Calculated properties

r2SCAN meta-GGA run on Cd3Zn5Se4Te4 (space group #160), substitutional Br impurity at the Se site (site 2 of 4), 25% Br substitution (remark: doubtful) finished: net μ_spin per cell = 0.371 μ_B, maximum site-projected spin moment = 0.128 μ_B
PET-OMAD-S (machine-learned potential) run on Zr4Ta2NbVGe4 (space group #12) finished: V/N = 17.8 Å³ per atom
HSE06 hybrid DFT run on RbTlIn2ICl3 (space group #6) (remark: doubtful: the cell and its end members may not have kept one structure) finished: mixing energy relative to RbTlIn2I4 and RbTlIn2Cl4 in the P2/m structure = 13.44 meV/atom
DFT (PBEsol) run on Ga3SiCP2N (space group #6) finished: hole effective mass (harmonic mean over directions) = 0.370 m0, Hill-averaged shear modulus G_H = 80.38 GPa, polycrystalline Young's modulus (Hill) = 199.6 GPa, largest normal-mode wavenumber at the simulation cell's Brillouin-zone center = 655.7 1/cm, mixing energy relative to Ga3SiCN3 and Ga3SiCP3 in the Pm structure = 79.87 meV/atom, Poisson's ratio (Voigt–Reuss–Hill average) = 0.242
HSE06 hybrid DFT run on Cs2ZnP2Se6 (space group #2) finished: theoretical widest gap in the density of states around E_F = 2.943 eV, theoretical gap between the highest occupied and lowest unoccupied levels = 2.943 eV
r2SCAN meta-GGA run on Na2Li2TaNb3Te8 (space group #8) finished: average nearest-neighbor distance around Nb (CN = 6) = 2.819 Å, average nearest-neighbor distance around Ta (CN = 6) = 2.812 Å
r2SCAN meta-GGA run on L12 Fe3Pt (space group Pm-3m), Sb substituting for Fe, 1 in 24 (remark: doubtful: the cells may differ in a second way, such as a distortion that only some of them made, so their differences needn't come from the stated change) finished: electronic DOS in a window of about ±0.4 eV centered on the Fermi energy = 0.710 states/eV per atom, spin polarisation of the electronic states near the Fermi level = -67.92 %, net μ_spin per cell = 71 μ_B, maximum site-projected spin moment = 3.250 μ_B
rev-vdW-DF2 run on Ge2TeSe2S4 (space group #12) finished: theoretical E_g = 0.00 eV
HSE06 hybrid DFT run on LuB2C (space group #55), substitutional S impurity at the C site, substituted fraction x = 1/8 (remark: doubtful: it includes the strain energy of another functional's geometry) finished: substitution energy E_sub = 1.97 eV
optB88-vdW run on chalcopyrite CdSnP2 finished: theoretical widest gap in the density of states around E_F = 0.284 eV, theoretical gap between the highest occupied and lowest unoccupied levels = 0.284 eV [experiment: band gap = 1.14 eV]
rVV10 run on Sn3O4 (space group P21/c), Co substituting for Sn (6-fold site), 1 in 12 finished: theoretical gap between the highest occupied and lowest unoccupied levels = 0.068 eV
DFT-LDA run on ZrPtS3Se (space group #156), neutral Pt-site vacancy, 24-atom cell, chemical potentials of the pure elements (remark: doubtful: it includes the strain energy of another functional's geometry) finished: defect formation energy = 3.76 eV